DFT results

| crystal | space group | case | functional | atomic volume [Å3/atom] |
|---|---|---|---|---|
| ordered Hf0.4Zr0.6O2 | R-3m, no. 166 | at 10 GPa | SevenNet-0+D3(BJ) (machine-learned potential) | 10.6 |
| barium ferroniobate | P4/mmm, no. 123 | -1.6% (110) biaxial strain | PBEsol | 12.8 |
| ZrSnSe4 | P-3m1 | -1% biaxial strain in the (0001) plane | r²SCAN+D3(BJ) | 25.5 |
| GaAgPtMg | F-43m, no. 216 | at 2 GPa | optB88-vdW | 16.6 |